First-principles data

| Compound | Symmetry | Method | Surface formation energy [J/m2] |
|---|---|---|---|
| GeS3Y4 (01-18) surface | R-3m | r2SCAN | 0.71 |
| Mg4Se5Zn (11-20) surface | R3m | r2SCAN | 0.51 |
| B4Mn2W (015) surface | Immm | r2SCAN | 2.13 |
| C5Ti6 (10-1) surface | C2/m | r2SCAN | 2.02 |